DFT results

- MnN3SrZr, (110)-oriented film, film thickness ~9 Å, plane indexed on the ordered lattice, Ba replacing the outermost Sr atoms: hybrid DFT (HSE06) calculated band gap 0.95 eV
- CuMnRbS2 (I-4m2): HSEsol calculated band gap 2.22 eV
- (10-10)-oriented S3Sc2Y surface (P-3m1), 12.9 Å thin film: HSEsol+SOC calculated band gap 0.00 eV
- LaNiGe2 (Pnma), (010) surface, 10.5 Å film: hybrid DFT (HSE06) calculated band gap 0.00 eV
- (10-10)-oriented PbSSeSn surface (R-3m), 6.0 Å thin film: hybrid DFT (HSE06) calculated band gap 1.19 eV
- Hf2NiCu3Ga2 (P3m1), (11-20) surface, 10.3 Å film: DFT (r2SCAN) calculated band gap 0.00 eV
- NiAuSnSb (P3m1), (11-20) surface, 4.1 Å film: HISS+SOC calculated band gap 0.00 eV
- In3O14ScSi4 (R-3m): rSCAN calculated band gap 3.17 eV